Calculated properties

transition-state theory on rev-vdW-DF2//r²SCAN+rVV10 predicts that the reaction O-H* + MoOCl4 → O-MoOCl3* + HCl at a full inhibitor layer of acetic acid (bound by AcOH + OH* → C2H3O2* + H2O; 5.4 per nm²), less one molecule per cell, on a-Al2O3 (7.2 OH/nm²) (in-plane cell area 1.11 nm², pressure of the gas 10 Pa) (remark: not checked against measurements; a surface atom is drawn up, over an unknown barrier; an unconfirmed saddle; one patch of a glass that a learned potential made; the reference layer relaxed to a lower form; the slab has a lower form; with estimated vibrations) has a Arrhenius activation energy of the reaction from the adsorbed state (400 °C) of 1.69 eV, a log10 of the rate constant of the reaction from the adsorbed state in s⁻¹ (400 °C) of 0.6, a log10 of the reverse rate constant in s⁻¹ (400 °C) of 10.9 and a log10 of the reaction probability per collision (400 °C) of -11.2. transition-state theory on optB88-vdW//r²SCAN+rVV10 predicts that the reaction [C4H9O3P]H* + HfCl4 → [C4H9O3P]HfCl3* + HCl at a full inhibitor layer of butylphosphonic acid (bound by BuPO3H2 → PC4H10O3* + ½ H2; 5.6 per nm²) on bare TiN(100) (1.78 nm² cell, gas at 10 Pa) (remark: not checked against measurements; from a constrained structure, not a true saddle; its electronic state is in doubt; with estimated vibrations) has a Arrhenius activation energy of the reaction from the adsorbed state (250 °C) of 5.06 eV and a log10 of the rate constant of the reaction from the adsorbed state in s⁻¹ (250 °C) of -37.2. transition-state theory on r²SCAN+rVV10 predicts that the reaction MoOCl4 → MoOCl4* (with its Mo=O added across a bond of the surface's Si, which opens) on Si-CH3-terminated amorphous SiO2 (4.1 groups per nm²) (in-plane cell area 1.45 nm², pressure of the gas 10 Pa) (remark: this method missed its lab check on sticking probabilities; an unconfirmed saddle; may include the release of crowding strain; one patch of a glass that a learned potential made; the slab may have a lower form; with estimated vibrations) has a Arrhenius activation energy of the reaction from the adsorbed state (250 °C) of 1.33 eV, a log10 of the prefactor of the reaction from the adsorbed state in s⁻¹ (250 °C) of 12.7, a log10 of the rate constant of the reaction from the adsorbed state in s⁻¹ (250 °C) of -0.1, a log10 of the reverse rate constant in s⁻¹ (250 °C) of 7.7 and a log10 of the forward rate per site in s⁻¹, ignoring the reverse reaction (250 °C) of -8.2. transition-state theory on optB88-vdW//r²SCAN+rVV10 predicts that the reaction [C5H7O2]* + Ru(dmbd)(CO)3 → [C5H7O2]Ru(dmbd)(CO)2* + CO (Ru(dmbd)(CO)3 = tricarbonyl(2,3-dimethylbutadiene)ruthenium) at a full inhibitor layer of acetylacetone (enol) (bound by Hacac + NH2* → C5H7O2* + NH3; 3.4 per nm²), less one molecule per cell, on a-Si3N4 surface bearing 4.3 NH2 groups and 4.3 NH groups per nm² (in-plane cell area 1.16 nm², pressure of the gas 10 Pa) (remark: not checked against measurements; an unconfirmed saddle; its edge-sharing tetrahedra may be unusually reactive; one patch of a glass that a learned potential made; the slab has a lower form; with estimated vibrations) has a Arrhenius activation energy of the reaction from the adsorbed state (250 °C) of 1.93 eV, a log10 of the rate constant of the reaction from the adsorbed state in s⁻¹ (250 °C) of -4.4, a log10 of the reverse rate constant in s⁻¹ (250 °C) of 7.5 and a log10 of the reaction probability per collision (250 °C) of -13.6. transition-state theory on rev-vdW-DF2//r²SCAN+rVV10 predicts that the reaction Hf(NO3)4 → HfN4O12* (with its ring open) at a full inhibitor layer of aniline (bound by aniline → C6H6N* + ½ H2; 5.4 per nm²) on bare (111) face of copper (in-plane cell area 1.48 nm², pressure of the gas 10 Pa) (remark: not checked against measurements; a surface atom is drawn up, over an unknown barrier; an unconfirmed saddle; its electronic state is in doubt; with estimated vibrations) has a Arrhenius activation energy of the reaction from the adsorbed state (250 °C) of 1.42 eV, a log10 of the rate constant of the reaction from the adsorbed state in s⁻¹ (250 °C) of -0.7, a log10 of the reverse rate constant in s⁻¹ (250 °C) of 4.3 and a log10 of the forward rate per site in s⁻¹, ignoring the reverse reaction (250 °C) of -10.9. transition-state theory on optB88-vdW//r²SCAN+rVV10 predicts that the reaction HfCp(NMe2)3 → C11H22HfN3* + H* (by C-H scission; HfCp(NMe2)3 = (cyclopentadienyl)tris(dimethylamido)hafnium) at a full inhibitor layer of N,N-dimethylaniline (bound by PhNMe2 → C8H10N* + ½ H2; 2.0 per nm²) on bare W(110) (1.48 nm² cell, gas at 10 Pa) (remark: not checked against measurements; with estimated vibrations) has a Arrhenius activation energy of the reaction from the adsorbed state (250 °C) of 1.55 eV, a log10 of the rate constant of the reaction from the adsorbed state in s⁻¹ (250 °C) of -6.7 and a log10 of the reaction probability per collision (250 °C) of -16.3. transition-state theory on rev-vdW-DF2//r²SCAN+rVV10 predicts that the reaction MoO2Br2 → MoOBr2* + O* at a full inhibitor layer of acetylacetone (enol) (bound by Hacac → C5H7O2* + ½ H2; 3.3 per nm²) on bare Mo(110) (1.54 nm² cell, gas at 10 Pa) (remark: not checked against measurements; from a constrained structure, not a true saddle; the adsorbed precursor is ionized, so this holds only at about one per cell; the top may be a constrained point on the way into the layer; with estimated vibrations) has a Arrhenius activation energy of the reaction from the adsorbed state (400 °C) of 0.81 eV, a log10 of the rate constant of the reaction from the adsorbed state in s⁻¹ (400 °C) of 6.3 and a log10 of the forward rate per site in s⁻¹, ignoring the reverse reaction (400 °C) of -2.4. transition-state theory on r²SCAN+rVV10 predicts that the reaction O-H* + Hf(MeCp)2Me2 → O-Hf(MeCp)2Me* + CH4 (Hf(MeCp)2Me2 = dimethylbis(methylcyclopentadienyl)hafnium) at a full inhibitor layer of (dimethylamino)trimethylsilane (bound by SiMe3(NMe2) + H* → SiC3H9* + C2H7N; 2.5 per nm²), less one molecule per cell, on amorphous HfO2 with 6.7 OH per nm² (1.19 nm² cell, gas at 10 Pa) (remark: not checked against measurements; one patch of a glass that a learned potential made; with estimated vibrations) has a Arrhenius activation energy of the reaction from the adsorbed state (250 °C) of 1.36 eV, a log10 of the prefactor of the reaction from the adsorbed state in s⁻¹ (250 °C) of 11.6, a log10 of the rate constant of the reaction from the adsorbed state in s⁻¹ (250 °C) of -1.5 and a log10 of the reaction probability per collision (250 °C) of -10.8. transition-state theory on r²SCAN+rVV10 predicts that the reaction Ru(tmm)(CO)3 → C7H5O3Ru* + H* (by C-H scission; Ru(tmm)(CO)3 = tricarbonyl(trimethylenemethane)ruthenium) at a full inhibitor layer of butylamine (bound by BuNH2 → C4H10N* + ½ H2; 2.5 per nm²) on bare (0001) face of ruthenium (in-plane cell area 1.57 nm², pressure of the gas 10 Pa) (remark: not checked against measurements; the inhibitors move aside, over an unknown barrier; with estimated vibrations) has a Arrhenius activation energy of the reaction from the adsorbed state (250 °C) of 0.19 eV, a log10 of the prefactor of the reaction from the adsorbed state in s⁻¹ (250 °C) of 12.5, a log10 of the rate constant of the reaction from the adsorbed state in s⁻¹ (250 °C) of 10.6, a log10 of the reverse rate constant in s⁻¹ (250 °C) of 8.7 and a log10 of the reaction probability per collision (250 °C) of -1.9.